Relaxed structures from a DFT study of the reaction C4H9S* + H* → BuSH at a full inhibitor layer of butanethiol (bound by BuSH + OH* → C4H9S* + H2O; 5.8 per nm²) on hydroxylated hexagonal La2O3(0001), with 10.0 OH per nm²

They can include metastable forms and reference structures, such as a clean host or a free molecule. Learned potentials proposed many of the starting structures, and made any amorphous part.

A slab (C28H68La36O53S7), relaxed in r2SCAN+rVV10 with the first 45 atoms held:
192
Lattice="11.7859 0 0 -5.893 10.2069 0 0 0 35" pbc="T T F"
O 1.963 1.134 6
O 5.891 1.134 6
O 9.82 1.134 6
O -0.001 4.536 6
O 3.927 4.536 6
O 7.856 4.536 6
O -1.966 7.938 6
O 1.963 7.938 6
O 5.891 7.938 6
La -0.001 2.267 6.603
La 3.928 2.267 6.603
La 7.856 2.267 6.603
La -1.965 5.67 6.603
La 1.963 5.67 6.603
La 5.892 5.67 6.603
La -3.93 9.072 6.603
La -0.001 9.072 6.603
La 3.928 9.072 6.603
O 3.926 0 8.106
O 7.855 0 8.106
O 11.784 0 8.106
O 1.962 3.402 8.106
O 5.891 3.402 8.106
O 9.82 3.402 8.106
O -0.002 6.805 8.106
O 3.926 6.805 8.106
O 7.855 6.805 8.106
La 1.96 1.131 9.585
La 5.888 1.131 9.585
La 9.817 1.131 9.585
La -0.005 4.533 9.585
La 3.924 4.533 9.585
La 7.853 4.533 9.585
La -1.969 7.936 9.585
La 1.96 7.936 9.585
La 5.888 7.936 9.585
O -0.004 2.265 10.241
O 3.924 2.265 10.241
O 7.853 2.265 10.241
O -1.968 5.668 10.241
O 1.96 5.668 10.241
O 5.889 5.668 10.241
O -3.933 9.07 10.241
O -0.004 9.07 10.241
O 3.924 9.07 10.241
O 5.89 1.062 12.016
O 1.909 1.172 12.032
O 9.866 1.166 12.024
O 5.889 7.9 11.959
O 3.965 4.582 12.07
O 7.808 4.568 12.073
O -1.911 7.917 12.122
O 1.901 7.899 12.121
O -0.001 4.553 12.304
La 3.899 2.247 12.676
La 7.88 2.233 12.677
La -2.046 5.653 12.737
La 5.892 5.743 12.694
La -3.993 9.104 12.724
La 0.004 9.095 12.672
La 3.976 9.098 12.728
La -0.011 2.183 12.846
La 2.035 5.645 12.764
O 5.878 9.945 13.987
O 5.888 2.86 14.092
O 2.47 3.328 14.332
O 9.338 3.294 14.316
O -3.984 7.144 14.264
O 3.957 7.165 14.318
O 8.09 0.201 14.406
O 3.721 0.275 14.423
H 5.878 3.666 14.659
O -1.673 5.92 15.13
O 0.009 8.714 15.093
O 5.878 5.235 15.209
O 1.636 5.92 15.204
O 0.002 2.272 15.452
La 5.92 7.785 15.641
La 5.859 0.876 15.688
La 9.689 1.354 15.843
La 8.093 4.735 15.759
La 3.706 4.781 15.818
La 2.123 1.424 15.858
La -2.061 8.051 15.896
La 2.075 8.088 15.907
La -0.025 4.564 16.021
O 7.468 2.532 16.44
O 4.359 2.584 16.524
O 4.268 9.306 16.544
O -4.252 9.364 16.506
H 7.499 2.395 17.399
H 4.191 2.485 17.471
H -4.041 9.34 17.451
H 4.164 9.257 17.504
S -0.008 6.92 17.751
S 7.828 6.606 17.877
S 4.142 6.809 17.929
S 7.679 0.202 17.993
S -1.85 3.469 18.01
S 1.86 3.556 18.101
S -1.862 10.133 18.062
H 0.212 1.847 18.522
H 4.301 4.459 18.569
H 1.874 1.189 18.686
C 1.217 2.043 18.91
H 5.764 5.386 18.935
C 4.672 5.409 18.974
H 6.376 7.973 19.217
H 2.329 8.394 19.208
H 8.057 2.631 19.269
H -1.567 6.055 19.297
C -4.376 7.634 19.341
H -3.709 8.503 19.327
H 5.604 1.18 19.397
C 8.761 3.459 19.413
H 8.212 4.403 19.38
C -0.735 6.754 19.41
C 1.754 9.296 19.434
C 4.562 0.877 19.537
H 3.944 1.781 19.572
H 0.717 8.991 19.571
H -1.16 7.729 19.669
H 0.515 5.235 20.253
C 1.15 2.211 20.42
H 3.067 5.538 20.385
C 4.162 5.536 20.399
H 9.223 0.104 20.479
C 0.223 6.266 20.48
H 1.146 6.851 20.457
H 6.934 5.984 20.625
C 7.565 6.876 20.648
H 0.486 3.046 20.659
H -3.189 6.525 20.743
C 2.308 9.968 20.677
H 1.281 0.1 20.769
C 4.403 0.094 20.834
H -0.353 0.715 20.79
H 9.946 2.313 20.794
H 2.142 2.486 20.797
C 9.46 3.293 20.753
H 4.371 3.45 20.821
H -1.53 4.038 20.839
H 4.481 6.501 20.811
H -0.805 9.45 20.83
H 7.615 0.66 20.902
H -2.499 9.879 20.883
C 0.672 0.942 21.11
C 4.667 4.399 21.277
H 5.762 4.395 21.285
H 2.916 8.154 21.653
H 7.689 2.702 21.831
H 6.179 8.099 21.76
C 8.494 3.442 21.924
H 8.013 4.421 21.865
H -1.365 5.839 21.879
C -0.4 6.358 21.87
C 7.2 7.712 21.87
H -3.932 8.588 21.921
C 2.306 9.035 21.882
H 5.619 1.448 21.993
H 1.289 8.662 22.048
C 4.654 0.934 22.082
H 3.899 1.723 22.145
H -0.633 7.406 22.095
C 0.735 1.051 22.627
H 3.058 4.309 22.726
C 4.138 4.472 22.702
H 0.677 4.716 22.781
H 1.758 1.246 22.959
H 0.112 1.875 22.984
C 0.498 5.781 22.955
H 1.47 6.279 22.962
H 3.832 10.088 23.002
H 0.395 0.136 23.117
H 4.328 5.455 23.142
C 2.816 9.71 23.146
H 6.67 6.044 23.157
C 7.321 6.922 23.167
C 9.175 3.297 23.278
H 4.606 3.724 23.345
H -3.44 6.57 23.314
C 4.628 0.098 23.355
H 8.077 0.354 23.417
H 9.623 2.308 23.389
H -1.813 4.036 23.394
H -0.467 9.558 23.352
H -2.214 9.772 23.454
H 0.057 5.888 23.949
H 7.049 7.53 24.032
H 2.832 9.023 23.995
H 8.469 3.437 24.098
H 4.757 0.718 24.245

A slab (C24H58La36O53S6), relaxed in r2SCAN+rVV10 with the first 45 atoms held:
177
Lattice="11.7859 0 0 -5.893 10.2069 0 0 0 35" pbc="T T F"
O 1.963 1.134 6
O 5.891 1.134 6
O 9.82 1.134 6
O -0.001 4.536 6
O 3.927 4.536 6
O 7.856 4.536 6
O -1.966 7.938 6
O 1.963 7.938 6
O 5.891 7.938 6
La -0.001 2.267 6.603
La 3.928 2.267 6.603
La 7.856 2.267 6.603
La -1.965 5.67 6.603
La 1.963 5.67 6.603
La 5.892 5.67 6.603
La -3.93 9.072 6.603
La -0.001 9.072 6.603
La 3.928 9.072 6.603
O 3.926 0 8.106
O 7.855 0 8.106
O 11.784 0 8.106
O 1.962 3.402 8.106
O 5.891 3.402 8.106
O 9.82 3.402 8.106
O -0.002 6.805 8.106
O 3.926 6.805 8.106
O 7.855 6.805 8.106
La 1.96 1.131 9.585
La 5.888 1.131 9.585
La 9.817 1.131 9.585
La -0.005 4.533 9.585
La 3.924 4.533 9.585
La 7.853 4.533 9.585
La -1.969 7.936 9.585
La 1.96 7.936 9.585
La 5.888 7.936 9.585
O -0.004 2.265 10.241
O 3.924 2.265 10.241
O 7.853 2.265 10.241
O -1.968 5.668 10.241
O 1.96 5.668 10.241
O 5.889 5.668 10.241
O -3.933 9.07 10.241
O -0.004 9.07 10.241
O 3.924 9.07 10.241
O 5.877 1.049 12.032
O 9.872 1.15 12.022
O 1.913 1.194 12.026
O 5.882 7.926 11.96
O 3.997 4.571 12.051
O 7.811 4.582 12.088
O -1.929 7.905 12.134
O 1.917 7.879 12.118
O -0.031 4.569 12.358
La 7.879 2.223 12.661
La 3.91 2.259 12.658
La 5.886 5.779 12.748
La -4.004 9.12 12.741
La 0.017 9.062 12.655
La 3.968 9.075 12.727
La -0.008 2.195 12.812
La 2.068 5.618 12.768
La -2.082 5.661 12.78
O 5.832 10.016 14.047
O 5.947 2.88 14.125
O 4.005 7.02 14.241
O 7.988 0.173 14.288
O 2.537 3.321 14.315
O -4.055 7.313 14.309
O 3.674 0.268 14.424
O 9.248 3.195 14.384
H 5.872 3.723 14.65
O -0.048 8.649 15.066
O -1.875 5.805 15.235
O 1.631 5.863 15.17
O 5.938 5.19 15.287
O 0.042 2.334 15.39
La 5.85 0.821 15.509
La 9.824 1.136 15.718
La 2.113 1.463 15.83
La 5.847 7.856 15.766
La 8.04 4.448 15.912
La 3.726 4.758 15.857
La -2.143 8.024 15.909
La 2.092 8.01 15.86
La -0.069 4.583 16.013
O 3.979 9.19 16.341
O 4.362 2.515 16.475
O 7.553 1.992 16.716
O -4.247 9.438 16.68
H 4.339 2.221 17.4
H -4.101 9.361 17.631
H 7.721 2.054 17.661
S 0.052 7.015 17.734
S 7.969 6.545 17.907
S -1.757 3.171 18.006
S 1.856 3.68 18.026
S 4.166 6.761 18.006
S -1.542 10.127 18.064
H 4.514 4.337 18.263
H 2.251 1.341 18.596
H 0.501 1.77 18.585
H 5.938 5.304 18.664
C 4.85 5.251 18.776
C 1.505 2.1 18.876
H 0.388 9.298 19.232
H 6.22 0.861 19.281
H 8.104 2.589 19.388
H -1.101 5.765 19.389
C -0.468 6.654 19.439
C -4.203 7.507 19.42
H 6.537 7.824 19.357
H -3.56 8.394 19.407
C -0.273 10.156 19.385
C 8.946 3.291 19.473
H 8.526 4.299 19.491
H -1.099 7.488 19.759
H 1.249 5.557 20.071
H 4.766 2.943 20.23
C 4.483 5.071 20.239
H 3.396 5.008 20.339
C 1.576 2.251 20.387
C 0.683 6.433 20.401
H 1.38 7.279 20.357
H 6.217 3.848 20.605
H 1.923 0.163 20.728
H 10.101 1.975 20.719
H 2.582 2.587 20.662
H 0.887 3.04 20.707
H 7.157 5.859 20.733
H -2.94 6.339 20.711
C 7.822 6.728 20.704
H 0.239 0.627 20.85
C 9.697 2.993 20.76
H -1.227 3.664 20.823
C 5.137 3.809 20.795
H 4.807 5.95 20.809
H -1.566 9.247 20.838
C -0.898 10.115 20.772
H 4.36 0.79 20.919
C 1.256 0.946 21.105
H 0.794 9.172 21.706
H 6.683 0.711 21.837
C 0.187 6.238 21.83
H 7.945 2.507 21.912
H -0.549 5.424 21.851
C -4.186 7.586 21.945
H 6.579 7.986 21.935
H -3.52 8.455 21.905
C 0.142 10.035 21.883
C 8.821 3.16 21.995
H 8.434 4.184 22.026
H -0.353 7.135 22.156
C 4.89 3.61 22.282
H 3.823 3.511 22.497
H 1.827 5.004 22.517
C 1.403 1.071 22.614
H 5.392 2.717 22.659
C 1.316 5.927 22.803
H 2.062 6.726 22.803
H 2.433 1.323 22.883
H 5.258 4.466 22.854
H 0.758 1.862 23.004
H 1.143 0.143 23.126
C -3.937 6.817 23.235
H 9.935 1.825 23.291
C 9.569 2.855 23.285
H 7.178 5.959 23.319
H -2.911 6.438 23.269
H -1.137 9.047 23.329
C -0.492 9.928 23.263
H -1.351 3.513 23.399
H 4.78 0.593 23.48
H 0.952 5.807 23.825
H 0.261 9.85 24.049
H -4.089 7.447 24.114
H 8.931 2.99 24.16
